{"compound": "Y(OH)₂(H₂O)-OY(OH)₂(H₂O)(aq)", "system": "unreacted, with the bond to be attacked shown as a dash", "method": "B3LYP-D4/C-PCM", "yttrium–oxygen separation along the bond to the leaving group [Å]": 2.226}